Simulation summary

compound & space group & case & theory & remark & result \\
\hline
Ta2WVC4 & Amm2, No. 38 & - & PBEsol & without LO-TO splitting & highest-frequency Γ mode without LO–TO splitting 718 1/cm \\
CuMn2InTe4 & I-42m, No. 121 & - & HSE06 & - & D_calc 5.266 g/cm³; avg. NN distance rNN 2.681 Å; lattice constant a 6.303 Å; lattice parameter c 12.68 Å; average nearest-neighbor distance at the 4-coordinate Te site 2.736 Å \\
Ca6ZrS8 & Fm-3m, No. 225 & - & PET-OMat-S (machine-learned potential) & - & lowest ω_opt(Γ) (< 0 if imaginary) 102.5 1/cm \\
La2PdZnO6 & R-3, No. 148 & - & r2SCAN & - & compression modulus 168 GPa \\
In2GeBr2I2 & C2/m, No. 12 & - & r2SCAN & doubtful: it relaxed to a cell whose proportions differ from the given one's by over 8% & lowest ω_opt(Γ) (< 0 if imaginary) -87.83 1/cm; relative permittivity εr (electronic contribution, averaged over directions) 6.980; direction-averaged n(0) 2.642 \\
MgNb2S6 & C2/m, No. 12 & with the lattice vectors of MgV2S6 & r2SCAN & - & lowest ω_opt(Γ) (< 0 if imaginary) 46.35 1/cm; relative permittivity εr (electronic contribution, averaged over directions) 7.998; direction-averaged n(0) 2.828 \\
BaCuP & P-6m2, No. 187 & - & rSCAN & - & average volume per atom 23.2 Å³/atom \\
Sn4Te4SSe3 & Cm, No. 8 & - & rVV10 & - & lowest ω_opt(Γ) (< 0 if imaginary) 48.42 1/cm \\